Simulation summary

Compound & Symmetry & System & Functional & Remark & Result \\
\hline
gamma-GaSe & R3m & Ta substituting for Se (site 1 of 2), 12.5% Ta & rev-vdW-DF2 & - & lattice parameter along the a axis 3.834 Å; cell length c 22.21 Å; average distance from the dopant site to its 3 nearest neighbors 2.679 Å; per-atom volume change ΔV/V0 -5.421 % \\
niobium titanium carbide (NbTi5C6) & P-3m1, no. 164 & - & hybrid DFT (HSE06) & - & DOS near EF (about ±0.4 eV) 0.153 states/eV per atom \\
AuCuSeS3 & P21/m, no. 11 & (001) surface, 7.6 Å slab & DFT (PBEsol) & - & electron affinity χ 4.45 eV \\
Hf2VS4Te2 & C2/m & sheet, 1 layer & DFT (LDA) & - & net magnetic moment μ 0.17 μB per atom \\
cadmium zinc sulfide (CdZn2S3) & R3m, no. 160 & neutral missing sulfur atom (v_S) (next to 1 Cd and 3 Zn), periodic cell with 24 atoms & GW (G0W0@PBEsol) & - & calculated largest energy gap near the Fermi level 2.161 eV; calculated energy gap between occupied and unoccupied states 2.161 eV \\
ruthenium aluminum phosphide (Ru6Al5P) & Immm, no. 71 & neutral aluminum-on-ruthenium antisite defect (Al_Ru) (next to 6 Al, 2 P and 6 Ru), periodic cell with 24 atoms & optPBE-vdW & - & DOS near EF (about ±0.4 eV) 0.284 states/eV per atom \\
Ru2Al3 & I4/mmm & Mo substituting for Al (next to 6 Al and 8 Ru), 1 in 15 & DFT (r2SCAN) & doubtful: it includes the strain energy of another functional's geometry & ΔE_sub 1.22 eV \\
ordered In0.25Al0.75As0.75Sb0.25 & Cm, no. 8 & (010) surface, 6.3 Å slab & HISS & - & electron affinity χ 4.74 eV \\
copper telluride (Cu2Te) & C2/m, no. 12 & neutral missing copper atom (v_Cu) (9-fold site), periodic cell with 24 atoms & HSE06+D3(BJ) & - & DOS near EF (about ±0.4 eV) 0.161 states/eV per atom \\
cadmium telluride (CdTe) & Pmmn, no. 59 & (001) surface, 13.8 Å slab & DFT (PBEsol) & - & surface energy σ 0.42 J/m2 \\
Ir2In5 & C2/c & (001) surface, 3.8 Å film & hybrid DFT (HSE06) & doubtful: it includes the strain energy of another functional's geometry & surface energy σ 1.00 J/m2 \\
Bi2Sb2Se3Te3 & - & sheet & DFT (r2SCAN) & - & electron affinity χ 4.89 eV \\
Cs2UBr6 & Fm-3m & (111) surface, 12.7 Å film & DFT (PBEsol) & - & surface energy σ 0.05 J/m2 \\
intermetallic Ca2LaAu2 & P4/mbm, no. 127 & - & hybrid DFT (HSE06) & doubtful: it includes the strain energy of another functional's geometry & ΔEf -0.63 eV/atom \\
TlInB2O6 & R-3, no. 148 & - & mBJ & - & reciprocal of the direction-averaged inverse hole effective mass 1.706 mₑ \\
yttrium manganese iron germanide (YMnFeGe2) & - & (100)-cut slab, approx. thickness 8 Å, Re instead of the outermost Mn & PBEsol+DMFT & - & largest persistent d-electron local moment in the paramagnet 2.019 μ_B; largest unscreened (instantaneous) d-shell local moment 2.681 μ_B \\
ordered W0.75Mo0.25S0.5Se1.5 & P-6m2, no. 187 & - & HSE06+D3(BJ) & - & calculated largest energy gap near the Fermi level 1.052 eV; calculated energy gap between occupied and unoccupied states 1.052 eV \\
SrGeV2O8 & C2/m, no. 12 & (100) surface, 12.6 Å slab & TPSS & - & E_vac − E_VBM 6.39 eV \\
Ti2ZrMoC4 & R3m & neutral C vacancy (next to 3 Mo and 3 Ti), 32-atom cell & DFT (r2SCAN) & - & mean outward relaxation of the nearest neighbours around the defect 0.101 Å; maximum change in position of a host atom 0.122 Å \\
cadmium tin antimonide (CdSnSb2) & - & (110)-cut slab, film thickness ~14 Å & DFT (r2SCAN) & - & E_vac − E_VBM 4.76 eV \\
strontium oxide (SrO3) & Aea2, no. 41 & (010) surface, 12.9 Å slab & DFT (PBEsol) & - & surface energy σ 0.52 J/m2 \\
TaMo & C2/m & (100) surface, 11.9 Å film & MS0 & doubtful: it includes the strain energy of another functional's geometry & surface energy σ 3.11 J/m2 \\
InGa5S8 & P2/m & - & rev-vdW-DF2 & - & DOS near EF (about ±0.4 eV) 0.195 states/eV per atom; In3S4–Ga3S4 mixing energy (R-3m endmembers as reference) 11.92 meV per atom \\
ordered Ta0.5Nb0.5As0.75P1.25 & P1, no. 1 & - & DFT (PBEsol) & - & calculated band-gap energy 0.00 eV \\
magnesium boride (Mg2B) & C2/m, no. 12 & phosphorus-on-boron substitution (P_B), substitution level 1/18 & HISS & - & DOS near EF (about ±0.4 eV) 0.244 states/eV per atom \\
hexagonal elpasolite Cs2NaGaF6 & - & strontium-on-cesium substitution (Sr_Cs) (19-fold site), substitution level 1/8 & hybrid DFT (HSE06) & doubtful: two programs disagree under PBEsol & highest spin magnetic moment among all atomic sites 0.223 μ_B \\
ordered Si1.5Ge0.5C & Pmn21, no. 31 & neutral silicon-on-germanium antisite defect (Si_Ge), periodic cell with 24 atoms & GFN1-xTB (tight binding) & - & DOS near EF (about ±0.4 eV) 0.129 states/eV per atom \\
In2MnTeO8 & Cmmm, no. 65 & (010) surface, 10.4 Å slab & HISS & - & calculated band-gap energy 2.31 eV \\
intermetallic BaRh2Zn2 & I4/mmm, no. 139 & (100) surface, 4.5 Å slab & DFT (PBEsol) & - & vacuum work function 3.54 eV \\
calcium silver copper nitride (Ca4AgCuN2) & Amm2, no. 38 & - & hybrid DFT (HSE06) & doubtful: it includes the strain energy of another functional's geometry & ΔEf -0.53 eV/atom \\
iron cobalt germanide (FeCo5Ge3) & P63/mcm, no. 193 & neutral germanium-on-iron antisite defect (Ge_Fe), pure-element reservoirs, 36-atom supercell & MACE-MPA-0 (machine-learned potential) & doubtful: the cells may differ in a second way, such as a distortion that only some of them made, so their differences needn't come from the stated change & E_f 0.27 eV \\
boron carbide (B13C2) & - & nitrogen-on-boron substitution (N_B) (next to 5 B and 1 C), substitution level 1/52 & DFT (PBEsol) & - & ΔE_sub 0.07 eV \\